First-principles data

The reaction [C6H6N]* + ZrCl4 → Cl* + [C6H6N]ZrCl3 at a full inhibitor layer of aniline (bound by aniline → C6H6N* + ½ H2; 4.5 per nm²) on clean TiN(100) (1.78 nm² supercell, gas pressure 10 Pa) was studied in transition-state theory on optB88-vdW//r2SCAN+rVV10 (remark: not checked against measurements; from a constrained structure, not a true saddle; in the adsorbed product the ligand only bridges to the surface; the constraint may raise the top; with estimated vibrations), where its log10 of the reverse rate constant in s⁻¹ at 250 °C equals 7.4.